compound  symmetry  method  result
V3MoO6  R3  HSE06 hybrid DFT  calculated least direct gap 1.81 eV; calculated band gap with spin-orbit coupling 1.53 eV
YAgS2  R3m  HSE06+D3  formation energy -1.53 eV per atom